Computed values

hybrid DFT (HSE06) predicts that Y3PdGa2 (P4/mmm) has a B0 of 75 GPa.
SevenNet-0 (machine-learned potential) gives LaY4Ag (P4/mmm) a B0 of 43 GPa.
hybrid DFT (HSE06) gives WRh3Al4 (Pmmm) a B0 of 211 GPa.
MACE-MPA-0 (machine-learned potential) predicts that RbPN2 (Fd-3m) has a B0 of 160 GPa.
DFT-PBEsol gives RhAl3 (Cmcm) a B0 of 130 GPa.
PET-OMat-S (machine-learned potential) predicts that V2Ti2CN (Pm) has a B0 of 210 GPa.
PET-MAD-S 1.6+D3(BJ) (machine-learned potential) gives FrLuS2 (P63/mmc) a B0 of 47 GPa.
hybrid DFT (HSE06) gives Li4Cu (I4/mmm) a B0 of 19 GPa.
SOGGA gives MgZrGa2 (P4/mmm) a B0 of 96 GPa.
PET-MAD-S 1.6 (machine-learned potential) predicts that MgScV2N (P4/mmm) has a B0 of 147 GPa.
SevenNet-l3i5 (machine-learned potential) predicts that Ru3Zn2Si (Cmmm) has a B0 of 196 GPa.
DFT-PBEsol predicts that SrMgAuAg (R3m) has a B0 of 43 GPa.
MACE-MPA-0 (machine-learned potential) gives Pt2PdGa (Fmmm) a B0 of 183 GPa.
MACE-MPA-0 (machine-learned potential) predicts that NaBeN (P63/mmc) has a B0 of 94 GPa.
PET-OMat-S (machine-learned potential) gives Ni10SnSi (C2/m) a B0 of 189 GPa.
DFT-PBEsol predicts that YNiBi (P63/mmc) has a B0 of 87 GPa.